Calculations on a surface Ti atom (bonded to 5 N, and to O of the adsorbate; 0.1 Å below the adsorbate-free surface's top heavy atom) beside intact adsorbed MeOH on pristine TiN(100) (adsorbed at a surface density of 0.86 × 10¹⁴ per cm²) with r²SCAN ΔSCF on r²SCAN+rVV10 geometries (remark: its lab check passed, but had no case like this) yield a Ti 2p3/2 binding energy shift relative to the substrate peak of 0.16 eV, an initial-state contribution to the Ti 2p3/2 core-level shift relative to the substrate peak of 0.25 eV and a final-state contribution to the Ti 2p3/2 core-level shift relative to the substrate peak of -0.09 eV.

Calculations on a surface Ti atom (bonded to 8 Si, and to S of the adsorbate; level with the adsorbate-free surface's top heavy atom) beside intact adsorbed EtSH on bare C54-TiSi2(001) (coverage 0.64 per nm²) with PBEsol ΔSCF on r²SCAN+rVV10 geometries (remark: its lab check passed, but had no case like this; the thin slab distorts; the surface is metastable, as it has a lower form) yield a Ti 2p3/2 binding energy shift relative to the substrate peak of 0.47 eV.